Calculated properties

Formula	Symmetry	System	Method	Remark	N(E) within ~0.4 eV of EF [states/eV per atom]
Sr4GaSi3	Pmm2	As substituting for Si (site 1 of 3), 1 in 12	SG4	-	0.471
Ta2NbW3C6	Cm	-	AM05	-	0.515
Sc3SiC	Pm-3m	Ni atom occupying a Si lattice site (NiSi), sublattice concentration 1/7	HSEsol	-	0.280
TaZrS2Te2	P3m1	neutral Ta-on-Zr antisite defect (TaZr), calculated in a cell of 24 atoms	MGGAC	-	0.508
Au12Pd3V	P4/mmm	neutral Pd-on-Au antisite defect (Pd_{Au}) (site 2 of 5), calculated in a cell of 32 atoms	DFT-r2SCAN	doubtful: the average over energy may be far from the value at the Fermi level itself, and can even change the other way	0.455
MgTiZn	P4/nmm	Ca substituting for Mg, 1 in 8	DFT-r2SCAN	-	0.696
Zn6CoIr	Pmm2	neutral Zn vacancy (VZn) (site 1 of 4), calculated in a cell of 32 atoms	r²SCAN+rVV10	-	0.412
Ga3Cu4AgY2	P-4m2	neutral Ga-on-Y antisite defect (GaY), calculated in a cell of 30 atoms	HISS	-	0.380